First-principles data

Compound & Symmetry & System & Theory & Result \\
\hline
trigonal Sn$_{4}$S$_{5}$Se$_{3}$ & P3m1, trigonal & bismuth-on-tin substitution (BiSn) (site 4 of 4), dopant: Bi, 25% & PBE+D3(BJ) & calculated energy gap between occupied and unoccupied states 0.000 eV \\
nevskite (bismuth monoselenide) & P-3m1, trigonal & neutral antisite bismuth on the selenium sublattice (BiSe) (site 3 of 3), simulation box of 36 atoms & SCAN & calculated energy gap between occupied and unoccupied states 0.000 eV \\
trigonal Mo$_{2}$SSe$_{3}$ & P3m1, trigonal & neutral vacant sulfur site (VS), 24-atom simulation cell, -1% equibiaxial strain parallel to (0001) & LDA & calculated energy gap between occupied and unoccupied states 0.133 eV \\
trigonal Sr$_{6}$In$_{12}$PbAs$_{11}$ & P31m, trigonal & - & LDA & calculated energy gap between occupied and unoccupied states 0.000 eV \\
monoclinic InGa$_{2}$As$_{2}$Sb & Cm, monoclinic & neutral vacant indium site (VIn), (001) biaxial strain ε = -1% (indexed on the ordered crystal's axes), 30 atoms per cell & PBEsol & calculated energy gap between occupied and unoccupied states 0.000 eV \\
WMoTe4 & Pmma & neutral Mo vacancy, 24-atom cell & optB88-vdW & calculated energy gap between occupied and unoccupied states 0.025 eV \\
rhombohedral Y$_{2}$PdNiBi$_{2}$ & R3m, rhombohedral & copper-on-nickel substitution (CuNi), substituted fraction x = 1/4 & PBEsol & calculated energy gap between occupied and unoccupied states 0.000 eV \\
trigonal Ga$_{2}$BAs$_{3}$ & P3m1, trigonal & neutral vacant boron site (VB), simulation box of 24 atoms & rSCAN & calculated energy gap between occupied and unoccupied states 0.000 eV \\
Ga2Al2AsSb3 & Pm & neutral Ga-on-Sb antisite (site 1 of 3), 32-atom cell & PBEsol & calculated energy gap between occupied and unoccupied states 0.000 eV \\
rhombohedral SbFeSe$_{3}$ & R3, rhombohedral & - & PBEsol & calculated energy gap between occupied and unoccupied states 0.070 eV \\
In2Ga2PAs3 & Pmm2 & neutral In-on-P antisite, 32-atom cell & PBE & calculated energy gap between occupied and unoccupied states 0.000 eV \\
trigonal Sn$_{4}$GeS$_{5}$Se$_{5}$ & P3m1, trigonal & - & PBE+D3(BJ) & calculated energy gap between occupied and unoccupied states 0.097 eV \\
SnSSe & P3m1 & Mo substituting for Sn (next to 6 S), 1 in 8 & r2SCAN+rVV10 & calculated energy gap between occupied and unoccupied states 0.000 eV \\
tetragonal CuAlSiSe$_{4}$ & I-4, tetragonal & neutral vacant aluminum site (VAl), simulation box of 35 atoms & HSE06 & calculated energy gap between occupied and unoccupied states 0.134 eV; total spin magnetic moment of the cell 1 μB; largest on-site spin moment 0.138 μB \\
orthorhombic SiGe & Imm2, orthorhombic & neutral vacant silicon site (VSi) (site 4 of 5), simulation box of 30 atoms & GFN1-xTB (tight binding) & calculated energy gap between occupied and unoccupied states 0.000 eV \\
TiSi2C3 & P63mc & N substituting for C (next to 4 Si), 16.7% N & LDA & calculated energy gap between occupied and unoccupied states 0.000 eV \\
tsumoite (bismuth monotelluride) & - & - & LDA & calculated energy gap between occupied and unoccupied states 0.020 eV \\
trigonal CeCuZnP$_{2}$ & P3m1, trigonal & - & LDA & calculated energy gap between occupied and unoccupied states 0.000 eV \\
trigonal Zn$_{6}$S$_{2}$Se$_{3}$Te & P3m1, trigonal & neutral vacant sulfur site (VS) (site 1 of 2), simulation box of 36 atoms & HSE06@PBE & calculated energy gap between occupied and unoccupied states 1.056 eV \\
orthorhombic perovskite BTO & - & vanadium-on-titanium substitution, substituted fraction x = 1/6 & PBEsol+U & calculated energy gap between occupied and unoccupied states 0.993 eV \\
monoclinic GaAl$_{6}$P$_{7}$ & Cm, monoclinic & neutral vacant phosphorus site (VP) (site 6 of 7), simulation box of 42 atoms & r2SCAN0 & calculated energy gap between occupied and unoccupied states 1.521 eV; total spin magnetic moment of the cell 1 μB; largest on-site spin moment 0.150 μB \\
rhombohedral octalithium stannate & R-3, rhombohedral & lead-on-lithium substitution (PbLi) (3-fold site), dopant: Pb, 12.5% & PBE & calculated energy gap between occupied and unoccupied states 0.090 eV \\
monoclinic In$_{5}$AlSb$_{6}$ & Cm, monoclinic & - & PBEsol & calculated energy gap between occupied and unoccupied states 0.000 eV \\
hexagonal GeSb4Te7 & P-3m1 & - & rev-vdW-DF2 & calculated energy gap between occupied and unoccupied states 0.103 eV \\